Calculations on (3-aminopropyl)triethoxysilane adsorbed on a-SiO2 with an OH site density of 4.1 sites/nm² (1.45 nm² cell) with transition-state theory on HSE06-D3(BJ)//r²SCAN+rVV10 (remark: not checked against measurements; one patch of a glass that a learned potential made; the slab has a lower form) yield a Arrhenius activation energy of molecular desorption (250 °C) of 1.72 eV, a log10 of the rate constant of molecular desorption in s⁻¹ (150 °C) of 1.1, a log10 of the rate constant of molecular desorption in s⁻¹ (250 °C) of 5.1, a log10 of the rate constant of molecular desorption in s⁻¹ (350 °C) of 7.7 and a log10 of the rate constant of molecular desorption in s⁻¹ (450 °C) of 9.6.

Calculations on aniline adsorbed on hydroxylated m-HfO2(-111) (2.3 terminal OH/nm², 2.3 bridging OH/nm²) (1.31 nm² cell) with transition-state theory on rev-vdW-DF2//r²SCAN+rVV10 (remark: not checked against measurements) yield a Arrhenius activation energy of molecular desorption (250 °C) of 1.35 eV, a log10 of the rate constant of molecular desorption in s⁻¹ (150 °C) of 2.0, a log10 of the rate constant of molecular desorption in s⁻¹ (250 °C) of 5.1, a log10 of the rate constant of molecular desorption in s⁻¹ (350 °C) of 7.1 and a log10 of the rate constant of molecular desorption in s⁻¹ (450 °C) of 8.6.

Calculations on tetrakis(dimethylamido)titanium adsorbed on a full inhibitor layer of acetic acid (bound by AcOH + NH2* → C2H3O2* + NH3; 4.3 per nm²), less one molecule per cell, on amorphous Si3N4, surface groups: 4.3 NH2/nm² + 4.3 NH/nm² (1.16 nm² cell) with transition-state theory on optB88-vdW//r²SCAN+rVV10 (remark: not checked against measurements; one patch of a glass that a learned potential made; the slab has a lower form; with estimated vibrations) yield a Arrhenius activation energy of molecular desorption (250 °C) of 0.97 eV, a log10 of the rate constant of molecular desorption in s⁻¹ (150 °C) of 7.3, a log10 of the rate constant of molecular desorption in s⁻¹ (250 °C) of 9.5 and a log10 of the rate constant of molecular desorption in s⁻¹ (350 °C) of 11.0.

Calculations on (tert-butyl)(dimethylamino)dimethylsilane adsorbed on pristine Ru(0001) (1.01 nm² cell) with transition-state theory on optB88-vdW//r²SCAN+rVV10 (remark: not checked against measurements) yield a Arrhenius activation energy of molecular desorption (250 °C) of 1.00 eV, a log10 of the rate constant of molecular desorption in s⁻¹ (150 °C) of 7.9, a log10 of the rate constant of molecular desorption in s⁻¹ (250 °C) of 10.2, a log10 of the rate constant of molecular desorption in s⁻¹ (350 °C) of 11.7 and a log10 of the rate constant of molecular desorption in s⁻¹ (450 °C) of 12.8.

With transition-state theory on optB88-vdW//r²SCAN+rVV10, we obtain for Mo(CO)6 adsorbed on pristine W(110) (1.13 nm² cell) (remark: not checked against measurements; the adsorbed molecule has a nearly broken bond) a Arrhenius activation energy of molecular desorption (250 °C) of 4.46 eV, a log10 of the rate constant of molecular desorption in s⁻¹ (150 °C) of -33.3, a log10 of the rate constant of molecular desorption in s⁻¹ (250 °C) of -23.1, a log10 of the rate constant of molecular desorption in s⁻¹ (350 °C) of -16.2 and a log10 of the rate constant of molecular desorption in s⁻¹ (450 °C) of -11.3.

With transition-state theory on ωB97M-V//r²SCAN+rVV10, we obtain for Mo(CO)6 adsorbed on a full inhibitor layer of iodoethane (bound by EtI + H* → C2H5* + HI; 4.5 per nm²), less one molecule per cell, on a-Al2O3 with an OH site density of 7.2 sites/nm² (1.11 nm² cell) (remark: not checked against measurements; one patch of a glass that a learned potential made; the slab has a lower form; with estimated vibrations) a Arrhenius activation energy of molecular desorption (250 °C) of 0.54 eV, a log10 of the rate constant of molecular desorption in s⁻¹ (150 °C) of 10.0, a log10 of the rate constant of molecular desorption in s⁻¹ (250 °C) of 11.2 and a log10 of the rate constant of molecular desorption in s⁻¹ (350 °C) of 12.0.

With transition-state theory on r²SCAN+rVV10, we obtain for MoCl5 adsorbed on clean TiN(100) (1.16 nm² cell) (remark: not checked against measurements) a Arrhenius activation energy of molecular desorption (250 °C) of 6.46 eV, a log10 of the prefactor of molecular desorption in s⁻¹ (250 °C) of 19.1, a log10 of the rate constant of molecular desorption in s⁻¹ (150 °C) of -57.8, a log10 of the rate constant of molecular desorption in s⁻¹ (250 °C) of -43.1, a log10 of the rate constant of molecular desorption in s⁻¹ (350 °C) of -33.1 and a log10 of the rate constant of molecular desorption in s⁻¹ (450 °C) of -25.9.

Calculations on TaCl5 adsorbed on a full inhibitor layer of (dimethylamino)trimethylsilane (bound by SiMe3(NMe2) → SiC5H14N* + ½ H2; 2.0 per nm²) on bare Mo(110) (1.54 nm² cell) with transition-state theory on rev-vdW-DF2//r²SCAN+rVV10 (remark: not checked against measurements; with estimated vibrations) yield a Arrhenius activation energy of molecular desorption (400 °C) of 0.66 eV, a log10 of the rate constant of molecular desorption in s⁻¹ (250 °C) of 11.2 and a log10 of the rate constant of molecular desorption in s⁻¹ (400 °C) of 12.7.